Sn3Sc4 (I-43d) by DFT-r2SCAN => ε_2^inter(0.5 eV) 26, ε_2^inter(0.75 eV) 39, ε_2^inter(1 eV) 40, ε_2^inter(1.25 eV) 27, ε_2^inter(1.5 eV) 23, ε_2^inter(2 eV) 18
CuIr4Y5 (P4/mmm) by DFT-r2SCAN => ε_2^inter(3 eV) 7.7, ε_2^inter(5 eV) 13
HfTiRh2 (Fm-3m) by DFT-r2SCAN => ε_2^inter(0.5 eV) 51, ε_2^inter(0.75 eV) 32, ε_2^inter(1 eV) 13, ε_2^inter(1.25 eV) 9.7, ε_2^inter(1.5 eV) 8.6, ε_2^inter(2 eV) 7.1
Y2RuIr (P4/mmm) by DFT-r2SCAN => ε_2^inter(3 eV) 8.8, ε_2^inter(5 eV) 10
Pt5Pd2Mg (I4/mmm) by DFT-r2SCAN => ε_2^inter(3 eV) 12, ε_2^inter(5 eV) 4.4
CaSbAs (Cmcm) by r2SCAN+rVV10 => ε_2^inter(3 eV) 8.0, ε_2^inter(5 eV) 8.8
TbNi3Ga2 (P6/mmm) by DFT-r2SCAN => ε_2^inter(0.5 eV) 76, ε_2^inter(0.75 eV) 49, ε_2^inter(1 eV) 33, ε_2^inter(1.25 eV) 27, ε_2^inter(1.5 eV) 24, ε_2^inter(2 eV) 21
CaFe4P12 (Im-3) by DFT-r2SCAN => ε_2^inter(3 eV) 17, ε_2^inter(5 eV) 19
Cu2Pt2Ti (C2/m) by DFT-r2SCAN => ε_2^inter(3 eV) 22, ε_2^inter(5 eV) 7.3
BiCuHf3 (C2/m) by DFT-r2SCAN => ε_2^inter(0.5 eV) 60, ε_2^inter(0.75 eV) 36, ε_2^inter(1 eV) 29, ε_2^inter(1.25 eV) 27, ε_2^inter(1.5 eV) 25, ε_2^inter(2 eV) 20
Sn4Cu4Er3 (Immm) by DFT-r2SCAN => ε_2^inter(3 eV) 18, ε_2^inter(5 eV) 8.6
AuCu2Pd2 (C2/m) by DFT-r2SCAN => ε_2^inter(0.5 eV) 52, ε_2^inter(0.75 eV) 38, ε_2^inter(1 eV) 36, ε_2^inter(1.25 eV) 31, ε_2^inter(1.5 eV) 25, ε_2^inter(2 eV) 16
Pt3PdLa2Si4 (P-4m2) by DFT-r2SCAN => ε_2^inter(3 eV) 11, ε_2^inter(5 eV) 8.3
VMoGaC (P63mc) by DFT-r2SCAN => ε_2^inter(0.5 eV) 43, ε_2^inter(0.75 eV) 38, ε_2^inter(1 eV) 34, ε_2^inter(1.25 eV) 25, ε_2^inter(1.5 eV) 18, ε_2^inter(2 eV) 15
GaCuHf4C2 (P-6m2) by DFT-r2SCAN => ε_2^inter(0.5 eV) 42, ε_2^inter(0.75 eV) 41, ε_2^inter(1 eV) 42, ε_2^inter(1.25 eV) 32, ε_2^inter(1.5 eV) 20, ε_2^inter(2 eV) 13
CoMgSi (P4/nmm) by DFT-r2SCAN => ε_2^inter(0.5 eV) 33, ε_2^inter(0.75 eV) 21, ε_2^inter(1 eV) 21, ε_2^inter(1.25 eV) 21, ε_2^inter(1.5 eV) 17, ε_2^inter(2 eV) 14
In2Sr2Ba (P4/mbm) by DFT-r2SCAN => ε_2^inter(0.5 eV) 50, ε_2^inter(0.75 eV) 29, ε_2^inter(1 eV) 20, ε_2^inter(1.25 eV) 22, ε_2^inter(1.5 eV) 31, ε_2^inter(2 eV) 9.0
AlTaSc (P4/nmm) by DFT-r2SCAN => ε_2^inter(0.5 eV) 50, ε_2^inter(0.75 eV) 36, ε_2^inter(1 eV) 37, ε_2^inter(1.25 eV) 27, ε_2^inter(1.5 eV) 29, ε_2^inter(2 eV) 18
Fe2V (I4/mmm) by DFT-r2SCAN => ε_2^inter(0.5 eV) 34, ε_2^inter(0.75 eV) 39, ε_2^inter(1 eV) 30, ε_2^inter(1.25 eV) 28, ε_2^inter(1.5 eV) 24, ε_2^inter(2 eV) 22
ZrTa8Nb2 (C2/m) by DFT-r2SCAN => ε_2^inter(0.5 eV) 99, ε_2^inter(0.75 eV) 28, ε_2^inter(1 eV) 16, ε_2^inter(1.25 eV) 13, ε_2^inter(1.5 eV) 11, ε_2^inter(2 eV) 7.9
Cu4Mg7Ca3 (C2/m) by DFT-r2SCAN => ε_2^inter(3 eV) 4.3, ε_2^inter(5 eV) 2.5
PdSbTe (P21/c) by r2SCAN+rVV10 => ε_2^inter(3 eV) 15, ε_2^inter(5 eV) 5.8
La4Pt2I3 (P-3m1) by r2SCAN+rVV10 => ε_2^inter(0.5 eV) 25, ε_2^inter(0.75 eV) 24, ε_2^inter(1 eV) 8.0, ε_2^inter(1.25 eV) 8.2, ε_2^inter(1.5 eV) 7.5, ε_2^inter(2 eV) 5.1
InZn2Pt4Hf (P4/mmm) by DFT-r2SCAN => ε_2^inter(3 eV) 14, ε_2^inter(5 eV) 8.2
FeMnB (Cmcm) by DFT-r2SCAN => ε_2^inter(0.5 eV) 58, ε_2^inter(0.75 eV) 44, ε_2^inter(1 eV) 38, ε_2^inter(1.25 eV) 35, ε_2^inter(1.5 eV) 30, ε_2^inter(2 eV) 24
MgPt4ZnGa2 (R-3m) by DFT-r2SCAN => ε_2^inter(0.5 eV) 67, ε_2^inter(0.75 eV) 33, ε_2^inter(1 eV) 13, ε_2^inter(1.25 eV) 8.2, ε_2^inter(1.5 eV) 7.0, ε_2^inter(2 eV) 7.4
ordered BaAuSb0.5As0.5 (P-6m2) by r2SCAN+rVV10 => ε_2^inter(3 eV) 9.7, ε_2^inter(5 eV) 6.6
NbHfC2 (P4/mmm) by DFT-r2SCAN => ε_2^inter(0.5 eV) 14, ε_2^inter(0.75 eV) 12, ε_2^inter(1 eV) 8.8, ε_2^inter(1.25 eV) 7.6, ε_2^inter(1.5 eV) 6.7, ε_2^inter(2 eV) 6.9
MnTiHf (Imma) by DFT-r2SCAN => ε_2^inter(0.5 eV) 83, ε_2^inter(0.75 eV) 59, ε_2^inter(1 eV) 39, ε_2^inter(1.25 eV) 26, ε_2^inter(1.5 eV) 23, ε_2^inter(2 eV) 26
ScZr2Sn (Cmcm) by DFT-r2SCAN => ε_2^inter(0.5 eV) 53, ε_2^inter(0.75 eV) 53, ε_2^inter(1 eV) 35, ε_2^inter(1.25 eV) 35, ε_2^inter(1.5 eV) 27, ε_2^inter(2 eV) 22
AuRh2Y4 (R-3m) by DFT-r2SCAN => ε_2^inter(3 eV) 9.9, ε_2^inter(5 eV) 9.2
NiFe4Ge2 (R-3m) by DFT-r2SCAN => ε_2^inter(3 eV) 12, ε_2^inter(5 eV) 9.9